DFT results

formula; system; method; remark; ¹⁷O quadrupolar coupling constant C_Q [MHz]
amorphous InGaZnO4 with a low mass density of 5.24 g cm⁻³; "O atom (bonded to 1 In, 1 Ga and 1 Zn; 3.85 Å from the defect) at interstitial H (charge +1; as a hydroxyl; nearest metals Ga at 2.5 Å, Zn at 2.7 Å, In at 2.9 Å, Ga at 3.0 Å and In at 3.0 Å)"; LAK on r²SCAN geometries; "such values missed their lab check; a learned potential made the glass"; 4.05
amorphous In-Ga-Zn-O (In:Ga:Zn = 1:1:4); "O atom (bonded to 1 In and 2 Zn; to 1 In and 3 Zn without the defect; 2.42 Å from the defect) at interstitial H (charge -1; as a hydroxyl; nearest metals Zn at 2.4 Å, Zn at 2.6 Å, Zn at 2.6 Å, Ga at 2.7 Å and In at 2.7 Å)"; LAK on r²SCAN geometries; "such values missed their lab check; a learned potential made the glass; the structure isn't a minimum in HSE06; it may ionize in a larger cell; metals trap two of the electrons, and in HSE06 such forms are almost never as stable as charge +1"; -3.22